- ZrTaC2 (R-3m), +2.4% uniaxial deformation along [0001]: PBEsol volume 11.9 Å³ per atom
- Na2MnF6 (Fm-3m): MACE-MPA-0 (machine-learned potential) shear modulus (Hill average) 5.92 GPa, Young's modulus (Hill average) 16.35 GPa, elastic constant C11 29.32 GPa, elastic constant C12 19.60 GPa, elastic constant C44 6.76 GPa, Poisson's ratio (Hill average) 0.381
- PbZnTe2 (R-3m): PBEsol volume 27.6 Å³ per atom
- MgSn3 (Cmmm), in the MgIn3 lattice: PBE computed band gap 0.00 eV
- Ga2PAs (P3m1), at 1.5 GPa: PBE volume 22.1 Å³ per atom
- NbCrGe (P-62m): PBEsol formation energy -0.33 eV per atom
- ordered CdSe0.5Te0.5 (Cm), -1% equibiaxial strain in (001): PBEsol (remark: doubtful: the gap is so narrow that the bands may be inverted) electron effective mass 0.05 electron masses
- ordered Sn0.25Si0.25Ge0.5 (I-42d): PBEsol lattice constant a 5.831 Å, lattice constant c 11.57 Å, density 4.929 g/cm³, mean distance to the nearest neighbour 2.468 Å, shortest distance from Si to its first shell of neighbours 2.413 Å, longest distance from Si to its first shell of neighbours 2.413 Å
- MgGeO2 (P4/nmm): LDA volume 12.7 Å³ per atom
- Fe2PtNi9 (P4/mmm): vdW-DF-C09 density of states within about 0.4 eV of the Fermi level 1.063 states/eV per atom, spin polarisation near the Fermi level -49.15 %, largest spin moment on one atom 2.725 μB
- AlBN2 (P3m1): PBE lattice constant a 2.870 Å, lattice constant c 4.682 Å, density 3.271 g/cm³, mean distance to the nearest neighbour 1.649 Å
- KLaNBr (R3m), -0.8% equibiaxial strain in (11-20): PBEsol strain normal to the (11-20) plane 0.630 %